Compound  Case  Functional  Remark  Transport cross section at 100 eV [Å²]  Transport cross section at 300 eV [Å²]  Transport cross section at 1000 eV [Å²]  Transport cross section at 3000 eV [Å²]
pair of neutral Na and Tl atoms in vacuum  lowest state found, classical two-body scattering using the repulsive portion of V(R), COM collision energy  scalar-relativistic r2SCAN  not checked against measurements  3.94  2.37  1.21  0.599
pair of neutral K and Y atoms in vacuum  lowest state found, classical two-body scattering using the repulsive portion of V(R), COM collision energy  scalar-relativistic PBE0  not checked against measurements  4.41  2.56  1.25  0.599